DFT results

## Ni2AlSi (space group P4/mmm)
GGA-PBEsol results
line resistivity at 8 nm linewidth and 300 K (square cross-section): 19.9 micro-ohm cm

## rocksalt PdH
GGA-PBEsol results
line resistivity at 8 nm linewidth and 300 K (square cross-section): 56.3 micro-ohm cm

## Ca2MgPt3 (space group R-3m)
GGA-PBEsol results
line resistivity at 8 nm linewidth and 300 K (square cross-section): 21.7 micro-ohm cm